Q: What does PBE0 give for Ra₂SrBr₆ (P6̄2m, hexagonal)?
A: The calculated band-gap energy is 5.46 eV.

Task: estimate the r2SCAN+rVV10 result for ScInSb2S6 (R3m) (+3% biaxial strain in the (0001) plane, other dimensions held).
Answer: ΔE vs. the undeformed cell 17.81 meV atom⁻¹ and average in-plane stress (tensile positive) 3.868 GPa

Task: estimate the PBEsol+DMFT result for Pt2PdSi (Fmmm).
Answer: largest local d moment surviving at long times in the paramagnet 0.012 Bohr magnetons, max. d-shell μ_inst 0.757 Bohr magnetons and mass enhancement factor 1.010

Q: What does PET-OMat-S+D3(BJ) (machine-learned potential) give for NaSbSe2 (R-3m)?
A: The formation enthalpy is -0.67 eV atom⁻¹.

Task: estimate the DFT (PBEsol) result for LiSb₃O₄Cl₂ (Amm2, orthorhombic).
Answer: total (electronic + ionic) dielectric constant 36.9

Task: estimate the DD-RSH-CAM result for BeCd₂O₃ (Imm2, orthorhombic).
Answer: calculated band-gap energy 2.92 eV

Task: estimate the DFT-LDA result for Na₂Tl₂Se₅S (Cm, monoclinic) (remark: doubtful: it includes the strain energy of another functional's geometry).
Answer: formation enthalpy -0.40 eV atom⁻¹

Q: What does DFT (PBEsol) give for ScZnAsO (P4/nmm) (remark: doubtful)?
A: The average electronic part of the relative permittivity is 13.36 and the n∞ (orientational average) is 3.655.